Computed values

B2Ir3Lu [P6/mmm, hexagonal] by r2SCAN+SOC => formation enthalpy -0.71 eV atom⁻¹
AgCs2Se4Ta [Fddd, orthorhombic] by DFT (PBEsol) => formation enthalpy -0.95 eV atom⁻¹
CdHg2S4Zn [R3m, rhombohedral] by PBEsol+D3(BJ) => formation enthalpy -0.53 eV atom⁻¹
CuIn [P6_3/mmc, hexagonal] by MACE-MPA-0 (machine-learned potential) => formation enthalpy 0.04 eV atom⁻¹
Cs2TeI4 [I4/mmm] by DFT (LDA) => formation enthalpy -1.25 eV atom⁻¹
dihafnium nitride [P-3m1, trigonal] by hybrid DFT (HSE06) => formation enthalpy -1.29 eV atom⁻¹
Br2CdH4O2 [C2/m, monoclinic] by DFT (PBEsol) => formation enthalpy -1.03 eV atom⁻¹
H3MoW2 [Cmcm, orthorhombic] by MACE-MPA-0 (machine-learned potential) => formation enthalpy 0.06 eV atom⁻¹